{"compound": "gaseous InF3(PMe3)", "system": "name: trifluoro(trimethylphosphine)indium", "method": "binary-encounter-Bethe (BEB) theory on Hartree-Fock orbitals with an ωB97M-V threshold", "remark": "not checked against measurements", "electron-impact ionization rate coefficient (Maxwellian electrons, kT = 2 eV) [m³/s]": 1.2e-16, "electron-impact ionization rate coefficient (Maxwellian electrons, kT = 3 eV) [m³/s]": 1.3e-15, "electron-impact ionization rate coefficient (Maxwellian electrons, kT = 5 eV) [m³/s]": 1.2e-14, "electron-impact ionization rate coefficient (Maxwellian electrons, kT = 10 eV) [m³/s]": 8.4e-14}
{"compound": "gaseous PbBr3", "system": "name: lead tribromide", "method": "binary-encounter-Bethe (BEB) theory on Hartree-Fock orbitals with an ωB97M-V threshold", "remark": "not checked against measurements; too low, as an outer core shell is left out", "electron-impact ionization rate coefficient (Maxwellian electrons, kT = 2 eV) [m³/s]": 4.5e-16, "electron-impact ionization rate coefficient (Maxwellian electrons, kT = 3 eV) [m³/s]": 3.9e-15, "electron-impact ionization rate coefficient (Maxwellian electrons, kT = 5 eV) [m³/s]": 2.6e-14, "electron-impact ionization rate coefficient (Maxwellian electrons, kT = 10 eV) [m³/s]": 1.2e-13}
{"compound": "gaseous Ge(O)Me2", "system": "name: dimethyloxogermanium", "method": "binary-encounter-Bethe (BEB) theory on Hartree-Fock orbitals with an ωB97M-V threshold", "remark": "not checked against measurements", "electron-impact ionization rate coefficient (Maxwellian electrons, kT = 2 eV) [m³/s]": 2.5e-16, "electron-impact ionization rate coefficient (Maxwellian electrons, kT = 3 eV) [m³/s]": 2e-15, "electron-impact ionization rate coefficient (Maxwellian electrons, kT = 5 eV) [m³/s]": 1.3e-14, "electron-impact ionization rate coefficient (Maxwellian electrons, kT = 10 eV) [m³/s]": 6.9e-14}
{"compound": "gaseous TaO2", "system": "name: tantalum dioxide", "method": "binary-encounter-Bethe (BEB) theory on Hartree-Fock orbitals with an ωB97M-V threshold", "remark": "not checked against measurements; Hartree-Fock's electronic state may differ from DFT's", "electron-impact ionization rate coefficient (Maxwellian electrons, kT = 2 eV) [m³/s]": 2.4e-16, "electron-impact ionization rate coefficient (Maxwellian electrons, kT = 3 eV) [m³/s]": 1.7e-15, "electron-impact ionization rate coefficient (Maxwellian electrons, kT = 5 eV) [m³/s]": 1e-14, "electron-impact ionization rate coefficient (Maxwellian electrons, kT = 10 eV) [m³/s]": 5.1e-14}
{"compound": "gaseous PdCp(OH)", "system": "name: (cyclopentadienyl)(hydroxo)palladium", "method": "binary-encounter-Bethe (BEB) theory on Hartree-Fock orbitals with an ωB97M-V threshold", "remark": "not checked against measurements; Hartree-Fock's electronic state may differ from DFT's; a ground state's spin is unsure", "electron-impact ionization rate coefficient (Maxwellian electrons, kT = 2 eV) [m³/s]": 6.9e-16, "electron-impact ionization rate coefficient (Maxwellian electrons, kT = 3 eV) [m³/s]": 4.3e-15, "electron-impact ionization rate coefficient (Maxwellian electrons, kT = 5 eV) [m³/s]": 2.4e-14, "electron-impact ionization rate coefficient (Maxwellian electrons, kT = 10 eV) [m³/s]": 1.1e-13}
{"compound": "gaseous TeMe(SMe)", "system": "name: (methanethiolato)(methyl)tellurium", "method": "binary-encounter-Bethe (BEB) theory on Hartree-Fock orbitals with an ωB97M-V threshold", "remark": "not checked against measurements", "electron-impact ionization rate coefficient (Maxwellian electrons, kT = 2 eV) [m³/s]": 9.8e-16, "electron-impact ionization rate coefficient (Maxwellian electrons, kT = 3 eV) [m³/s]": 5.9e-15, "electron-impact ionization rate coefficient (Maxwellian electrons, kT = 5 eV) [m³/s]": 3e-14, "electron-impact ionization rate coefficient (Maxwellian electrons, kT = 10 eV) [m³/s]": 1.3e-13}
{"compound": "gaseous RhCp(PH3)", "system": "name: (cyclopentadienyl)(phosphine)rhodium", "method": "binary-encounter-Bethe (BEB) theory on Hartree-Fock orbitals with an ωB97M-V threshold", "remark": "not checked against measurements; Hartree-Fock's electronic state may differ from DFT's; a ground state's spin is unsure", "electron-impact ionization rate coefficient (Maxwellian electrons, kT = 2 eV) [m³/s]": 1.5e-15, "electron-impact ionization rate coefficient (Maxwellian electrons, kT = 3 eV) [m³/s]": 8e-15, "electron-impact ionization rate coefficient (Maxwellian electrons, kT = 5 eV) [m³/s]": 3.8e-14, "electron-impact ionization rate coefficient (Maxwellian electrons, kT = 10 eV) [m³/s]": 1.7e-13}
{"compound": "gaseous SiMe3(NiPr2)", "system": "name: (diisopropylamino)trimethylsilane", "method": "binary-encounter-Bethe (BEB) theory on Hartree-Fock orbitals with an ωB97M-V threshold", "remark": "not checked against measurements", "electron-impact ionization rate coefficient (Maxwellian electrons, kT = 2 eV) [m³/s]": 7.1e-16, "electron-impact ionization rate coefficient (Maxwellian electrons, kT = 3 eV) [m³/s]": 5.3e-15, "electron-impact ionization rate coefficient (Maxwellian electrons, kT = 5 eV) [m³/s]": 3.5e-14, "electron-impact ionization rate coefficient (Maxwellian electrons, kT = 10 eV) [m³/s]": 1.9e-13}
{"compound": "gaseous RhCp(SMe2)", "system": "name: (cyclopentadienyl)(dimethyl sulfide)rhodium", "method": "binary-encounter-Bethe (BEB) theory on Hartree-Fock orbitals with an ωB97M-V threshold", "remark": "not checked against measurements; Hartree-Fock's electronic state may differ from DFT's; a ground state's spin is unsure", "electron-impact ionization rate coefficient (Maxwellian electrons, kT = 2 eV) [m³/s]": 2e-15, "electron-impact ionization rate coefficient (Maxwellian electrons, kT = 3 eV) [m³/s]": 1e-14, "electron-impact ionization rate coefficient (Maxwellian electrons, kT = 5 eV) [m³/s]": 4.7e-14, "electron-impact ionization rate coefficient (Maxwellian electrons, kT = 10 eV) [m³/s]": 2e-13}
{"compound": "gaseous Mo(iPr)F5", "system": "name: pentafluoro(isopropyl)molybdenum", "method": "binary-encounter-Bethe (BEB) theory on Hartree-Fock orbitals with an ωB97M-V threshold", "remark": "not checked against measurements; Hartree-Fock's electronic state may differ from DFT's", "electron-impact ionization rate coefficient (Maxwellian electrons, kT = 2 eV) [m³/s]": 7.9e-17, "electron-impact ionization rate coefficient (Maxwellian electrons, kT = 3 eV) [m³/s]": 9.1e-16, "electron-impact ionization rate coefficient (Maxwellian electrons, kT = 5 eV) [m³/s]": 8.8e-15, "electron-impact ionization rate coefficient (Maxwellian electrons, kT = 10 eV) [m³/s]": 6.6e-14}
{"compound": "gaseous SiH2(NMe2)", "system": "name: (dimethylamido)dihydridosilicon", "method": "binary-encounter-Bethe (BEB) theory on Hartree-Fock orbitals with an ωB97M-V threshold", "remark": "not checked against measurements", "electron-impact ionization rate coefficient (Maxwellian electrons, kT = 2 eV) [m³/s]": 6.9e-16, "electron-impact ionization rate coefficient (Maxwellian electrons, kT = 3 eV) [m³/s]": 3.7e-15, "electron-impact ionization rate coefficient (Maxwellian electrons, kT = 5 eV) [m³/s]": 1.9e-14, "electron-impact ionization rate coefficient (Maxwellian electrons, kT = 10 eV) [m³/s]": 8.7e-14}
{"compound": "gaseous Si2H6", "system": "name: disilane", "method": "binary-encounter-Bethe (BEB) theory on Hartree-Fock orbitals with an ωB97M-V threshold", "remark": "not checked against measurements", "electron-impact ionization rate coefficient (Maxwellian electrons, kT = 2 eV) [m³/s]": 1.9e-16, "electron-impact ionization rate coefficient (Maxwellian electrons, kT = 3 eV) [m³/s]": 1.8e-15, "electron-impact ionization rate coefficient (Maxwellian electrons, kT = 5 eV) [m³/s]": 1.3e-14, "electron-impact ionization rate coefficient (Maxwellian electrons, kT = 10 eV) [m³/s]": 6.8e-14}
{"compound": "gaseous WCl5(OEt)", "system": "name: pentachloro(ethoxo)tungsten", "method": "binary-encounter-Bethe (BEB) theory on Hartree-Fock orbitals with an ωB97M-V threshold", "remark": "not checked against measurements; Hartree-Fock's electronic state may differ from DFT's", "electron-impact ionization rate coefficient (Maxwellian electrons, kT = 2 eV) [m³/s]": 3.1e-16, "electron-impact ionization rate coefficient (Maxwellian electrons, kT = 3 eV) [m³/s]": 3.3e-15, "electron-impact ionization rate coefficient (Maxwellian electrons, kT = 5 eV) [m³/s]": 2.7e-14, "electron-impact ionization rate coefficient (Maxwellian electrons, kT = 10 eV) [m³/s]": 1.6e-13}
{"compound": "gaseous HfCl2(NH3)", "system": "name: amminedichlorohafnium", "method": "binary-encounter-Bethe (BEB) theory on Hartree-Fock orbitals with an ωB97M-V threshold", "remark": "not checked against measurements; Hartree-Fock's electronic state may differ from DFT's; spin-contaminated", "electron-impact ionization rate coefficient (Maxwellian electrons, kT = 2 eV) [m³/s]": 1.8e-15, "electron-impact ionization rate coefficient (Maxwellian electrons, kT = 3 eV) [m³/s]": 8.1e-15, "electron-impact ionization rate coefficient (Maxwellian electrons, kT = 5 eV) [m³/s]": 3.4e-14, "electron-impact ionization rate coefficient (Maxwellian electrons, kT = 10 eV) [m³/s]": 1.3e-13}
{"compound": "gaseous RuBr2(CO)", "system": "name: dibromo(carbonyl)ruthenium", "method": "binary-encounter-Bethe (BEB) theory on Hartree-Fock orbitals with an ωB97M-V threshold", "remark": "not checked against measurements; Hartree-Fock's electronic state may differ from DFT's", "electron-impact ionization rate coefficient (Maxwellian electrons, kT = 2 eV) [m³/s]": 3.9e-16, "electron-impact ionization rate coefficient (Maxwellian electrons, kT = 3 eV) [m³/s]": 3.3e-15, "electron-impact ionization rate coefficient (Maxwellian electrons, kT = 5 eV) [m³/s]": 2.1e-14, "electron-impact ionization rate coefficient (Maxwellian electrons, kT = 10 eV) [m³/s]": 1.1e-13}
{"compound": "gaseous RuCl(CO)3", "system": "name: tricarbonylchlororuthenium", "method": "binary-encounter-Bethe (BEB) theory on Hartree-Fock orbitals with an ωB97M-V threshold", "remark": "not checked against measurements; Hartree-Fock's electronic state may differ from DFT's", "electron-impact ionization rate coefficient (Maxwellian electrons, kT = 2 eV) [m³/s]": 3.6e-16, "electron-impact ionization rate coefficient (Maxwellian electrons, kT = 3 eV) [m³/s]": 2.8e-15, "electron-impact ionization rate coefficient (Maxwellian electrons, kT = 5 eV) [m³/s]": 1.8e-14, "electron-impact ionization rate coefficient (Maxwellian electrons, kT = 10 eV) [m³/s]": 9.6e-14}
{"compound": "gaseous TaOF", "system": "name: fluorooxotantalum", "method": "binary-encounter-Bethe (BEB) theory on Hartree-Fock orbitals with an ωB97M-V threshold", "remark": "not checked against measurements; Hartree-Fock's electronic state may differ from DFT's; spin-contaminated", "electron-impact ionization rate coefficient (Maxwellian electrons, kT = 2 eV) [m³/s]": 4.2e-16, "electron-impact ionization rate coefficient (Maxwellian electrons, kT = 3 eV) [m³/s]": 2.4e-15, "electron-impact ionization rate coefficient (Maxwellian electrons, kT = 5 eV) [m³/s]": 1.2e-14, "electron-impact ionization rate coefficient (Maxwellian electrons, kT = 10 eV) [m³/s]": 5.2e-14}
{"compound": "gaseous Mn(MeCp)(CO)2", "system": "name: dicarbonyl(methylcyclopentadienyl)manganese", "method": "binary-encounter-Bethe (BEB) theory on Hartree-Fock orbitals with an ωB97M-V threshold", "remark": "not checked against measurements; Hartree-Fock's electronic state may differ from DFT's; a ground state's spin is unsure", "electron-impact ionization rate coefficient (Maxwellian electrons, kT = 2 eV) [m³/s]": 8.5e-16, "electron-impact ionization rate coefficient (Maxwellian electrons, kT = 3 eV) [m³/s]": 4.8e-15, "electron-impact ionization rate coefficient (Maxwellian electrons, kT = 5 eV) [m³/s]": 2.6e-14, "electron-impact ionization rate coefficient (Maxwellian electrons, kT = 10 eV) [m³/s]": 1.3e-13}
{"compound": "gaseous TiCl2(OH)", "system": "name: dichloro(hydroxo)titanium", "method": "binary-encounter-Bethe (BEB) theory on Hartree-Fock orbitals with an ωB97M-V threshold", "remark": "not checked against measurements; Hartree-Fock's electronic state may differ from DFT's", "electron-impact ionization rate coefficient (Maxwellian electrons, kT = 2 eV) [m³/s]": 3.6e-16, "electron-impact ionization rate coefficient (Maxwellian electrons, kT = 3 eV) [m³/s]": 2.7e-15, "electron-impact ionization rate coefficient (Maxwellian electrons, kT = 5 eV) [m³/s]": 1.7e-14, "electron-impact ionization rate coefficient (Maxwellian electrons, kT = 10 eV) [m³/s]": 8.4e-14}
{"compound": "gaseous PH2(NEt2)", "system": "name: (diethylamino)phosphine", "method": "binary-encounter-Bethe (BEB) theory on Hartree-Fock orbitals with an ωB97M-V threshold", "remark": "not checked against measurements", "electron-impact ionization rate coefficient (Maxwellian electrons, kT = 2 eV) [m³/s]": 5.5e-16, "electron-impact ionization rate coefficient (Maxwellian electrons, kT = 3 eV) [m³/s]": 3.8e-15, "electron-impact ionization rate coefficient (Maxwellian electrons, kT = 5 eV) [m³/s]": 2.3e-14, "electron-impact ionization rate coefficient (Maxwellian electrons, kT = 10 eV) [m³/s]": 1.2e-13}
{"compound": "gaseous Sn(NCO)4", "system": "name: tetrakis(isocyanato)tin", "method": "binary-encounter-Bethe (BEB) theory on Hartree-Fock orbitals with an ωB97M-V threshold", "remark": "not checked against measurements", "electron-impact ionization rate coefficient (Maxwellian electrons, kT = 2 eV) [m³/s]": 1.3e-16, "electron-impact ionization rate coefficient (Maxwellian electrons, kT = 3 eV) [m³/s]": 1.5e-15, "electron-impact ionization rate coefficient (Maxwellian electrons, kT = 5 eV) [m³/s]": 1.3e-14, "electron-impact ionization rate coefficient (Maxwellian electrons, kT = 10 eV) [m³/s]": 8.8e-14}
{"compound": "gaseous GaOI", "system": "name: iodooxogallium", "method": "binary-encounter-Bethe (BEB) theory on Hartree-Fock orbitals with an ωB97M-V threshold", "remark": "not checked against measurements", "electron-impact ionization rate coefficient (Maxwellian electrons, kT = 2 eV) [m³/s]": 3.1e-16, "electron-impact ionization rate coefficient (Maxwellian electrons, kT = 3 eV) [m³/s]": 2.5e-15, "electron-impact ionization rate coefficient (Maxwellian electrons, kT = 5 eV) [m³/s]": 1.5e-14, "electron-impact ionization rate coefficient (Maxwellian electrons, kT = 10 eV) [m³/s]": 7e-14}
{"compound": "gaseous Co(MeCp)(CO)2", "system": "name: dicarbonyl(methylcyclopentadienyl)cobalt", "method": "binary-encounter-Bethe (BEB) theory on Hartree-Fock orbitals with an ωB97M-V threshold", "remark": "not checked against measurements; its ionization threshold is unsure; Hartree-Fock's electronic state may differ from DFT's", "electron-impact ionization rate coefficient (Maxwellian electrons, kT = 2 eV) [m³/s]": 7.5e-16, "electron-impact ionization rate coefficient (Maxwellian electrons, kT = 3 eV) [m³/s]": 4.4e-15, "electron-impact ionization rate coefficient (Maxwellian electrons, kT = 5 eV) [m³/s]": 2.4e-14, "electron-impact ionization rate coefficient (Maxwellian electrons, kT = 10 eV) [m³/s]": 1.2e-13}
{"compound": "gaseous RhMe(CO)", "system": "name: carbonyl(methyl)rhodium", "method": "binary-encounter-Bethe (BEB) theory on Hartree-Fock orbitals with an ωB97M-V threshold", "remark": "not checked against measurements; Hartree-Fock's electronic state may differ from DFT's", "electron-impact ionization rate coefficient (Maxwellian electrons, kT = 2 eV) [m³/s]": 5.4e-16, "electron-impact ionization rate coefficient (Maxwellian electrons, kT = 3 eV) [m³/s]": 3.4e-15, "electron-impact ionization rate coefficient (Maxwellian electrons, kT = 5 eV) [m³/s]": 1.8e-14, "electron-impact ionization rate coefficient (Maxwellian electrons, kT = 10 eV) [m³/s]": 8.6e-14}